Calculated properties

Calculations on Fe4SrKAs4 (space group C2/m, no. 12) (uniaxial [001] strain of +1%) with LAK yield a density of states within about 0.2 eV of the Fermi level of 0.735 states/eV per atom, an energy relative to the unstrained cell of 0.712 meV/atom and a uniaxial stress, positive in tension of 0.916 GPa.